Simulation summary

- Ge5SSe2Te2 in R3m: DFT (LDA) computed smallest direct gap 0.358 eV